Computed values

When hexagonal Ni2SiTi (space group P6_3/mmc, No. 194) is calculated with r2SCAN, the volume is 12.3 Å3/atom.

When Ba3AgBiO6 (space group R-3c) is calculated with r2SCAN, the volume is 17.5 Å3/atom.

When RbGdTeS (space group R3m) is calculated with r2SCAN+rVV10, the volume is 32.1 Å3/atom.

We ran r2SCAN+U+rVV10 on triclinic Cl8Co2NaRb (space group P1, No. 1) and found that its volume is 26.2 Å3/atom.

We ran r2SCAN on rhombohedral BiInO2 (space group R-3m, No. 166) and found that its volume is 16.8 Å3/atom.

When tetragonal Bi2BrO4Tl (space group P4/mmm, No. 123) is calculated with r2SCAN, the volume is 17.5 Å3/atom.

When monoclinic Ca2NaPuS4 (space group P2/m, No. 10) is calculated with r2SCAN, the volume is 23.3 Å3/atom.

We ran r2SCAN on monoclinic N6NbSc5 (space group C2/m, No. 12) and found that its volume is 11.1 Å3/atom.

When monoclinic O8VW2Y (space group P2/c, No. 13) is calculated with r2SCAN+U, the volume is 11.9 Å3/atom.

We ran r2SCAN on tetragonal CoGe2IrY (space group I-4m2, No. 119) and found that its volume is 16.7 Å3/atom.

When LiAlPo2 (space group I-42d) is calculated with r2SCAN+rVV10, the volume is 32.5 Å3/atom.

We ran r2SCAN on orthorhombic Ce2LiMnS5 (space group Cmc2_1, No. 36) and found that its volume is 20.2 Å3/atom.

When Ni3PtGa3Al (space group R3) is calculated with r2SCAN, the volume is 12.9 Å3/atom.

When orthorhombic Ir5Ti6V (space group Immm, No. 71) is calculated with r2SCAN, the volume is 14.7 Å3/atom.

When monoclinic Sb2SnTe3Y6 (space group C2/m, No. 12) is calculated with r2SCAN+rVV10, the volume is 29.5 Å3/atom.

We ran r2SCAN+rVV10 on rhombohedral La3Rb3Se8Zr (space group R-3m, No. 166) and found that its volume is 34.3 Å3/atom.

We ran r2SCAN+rVV10 on monoclinic AtBr2Y2 (space group C2/m, No. 12) and found that its volume is 32.4 Å3/atom.

We ran r2SCAN on tetragonal AlPd2Sn (space group P4/mmm, No. 123) and found that its volume is 16.4 Å3/atom.

When tetragonal BaGa2Pd2 (space group I4/mmm, No. 139) is calculated with r2SCAN, the volume is 21.7 Å3/atom.

We ran r2SCAN on La2MoCrC3 (space group Cm) and found that its volume is 15.9 Å3/atom.

When orthorhombic Al2Ga3La2 (space group Cmcm, No. 63) is calculated with r2SCAN, the volume is 22.6 Å3/atom.

When tetragonal Ag4CaSc3 (space group P4/mmm, No. 123) is calculated with r2SCAN, the volume is 20.9 Å3/atom.

When monoclinic Ag5F6Na (space group C2/m, No. 12) is calculated with r2SCAN, the volume is 14.1 Å3/atom.

When tetragonal Hf3NbZn4 (space group P4/mmm, No. 123) is calculated with r2SCAN, the volume is 17.2 Å3/atom.